First-principles data

Calculations on tetragonal WSrO4 (P4/nbm, No. 125) with r2SCAN meta-GGA yield a density of 6.38 g/cm³ and a cohesive energy of 6.37 eV/atom. As measured, WSrO4 (scheelite, I41/a) has a density of 6.35 g/cm³ (calculated from X-ray cell).
With r2SCAN meta-GGA, we obtain for trigonal Li5Na5Sb2 (P-3m1, No. 164) a volume of 25.1 Å³ per atom.